DFT results

PET-MAD-S 1.6 (machine-learned potential) run on rhombohedral InGa5P6 (R3, #146) finished: G_Hill = 46.51 GPa, Hill-averaged Young's modulus = 116.1 GPa, elastic modulus C11 = 144.4 GPa, elastic modulus C12 = 50.92 GPa, elastic modulus C13 = 32.39 GPa, elastic modulus C33 = 170.2 GPa